Computed values

[DFT-PBEsol] equiatomic iron-cobalt (Pm-3m, No. 221), shear plane (110), shear direction [1-11], remaining stresses zero (remark: this method missed its lab check): ideal shear strength (first peak of the true stress) = 7.79 GPa, ratio of the ideal strength to the shear modulus = 0.108
[DFT-PBEsol] Ni₃Sn₄ (C2/m, No. 12), Ni3Sn4-type structure, axes b < c < a, β = 105°, in shear on (100) along [010], other stresses relaxed (remark: the same calculation in r2SCAN missed its lab check): ideal shear strength (first peak of the true stress) = 9.51 GPa
[HSE06 on r2SCAN geometries] GaSb (F-43m), under a constant hydrostatic tension of 2 GPa, in shear on (111) along [11-2], other stresses relaxed, stress and strain counted from the hydrostatic state (remark: not checked against measurements; a rough estimate, from a coarse k-mesh): ideal shear strength (estimated at r2SCAN's peak strain) = 4.42 GPa
[RPBE] gallium arsenide (F-43m, No. 216), ordered substitutional alloy with Mn occupying 1/8 of the Ga sites, cell formula Ga₇MnAs₈, SG F-43m, charge 0, shear plane (111), shear direction [11-2], other σij = 0 (remark: not checked against measurements; earlier instabilities weren't tested): ideal shear strength (first peak of the true stress) = 4.56 GPa, engineering shear strain at the peak stress = 31.5 %, change in the ideal shear strength from the pure host's = -13.9 %